Fe₂CoIr (space group #225)
functional: r²SCAN+rVV10
formation energy: -0.17 eV/atom

Li₂SrRh₂ (space group #139)
functional: DFT-r2SCAN
formation energy: 0.05 eV/atom

CrMoO(PO₄) (space group #15), transition: Curie
functional: r²SCAN+rVV10 fit to orders, mean field
Curie temperature T_C in the mean-field approximation (energy-mapping method): 1105 K

GdCo2Ga3 (space group P6/mmm)
functional: DFT-r2SCAN
average volume per atom: 15.6 Å^3/atom